Calculated properties

compound  case  functional  B 2s AO contribution to the ionized MO (vertical ionization) [%]  B 2p AO contribution to the ionized MO (vertical ionization) [%]  O 2p AO contribution to the ionized MO (vertical ionization) [%]  portion of the vertically ionised orbital falling outside the shells occupied in the free atoms [%]  r.m.s. radius of the orbital that loses an electron on vertical ionisation [Å]
gaseous BO  name: boron monoxide  ωB97M-V//ωB97X-D3(BJ)  60  25  10  6  1.1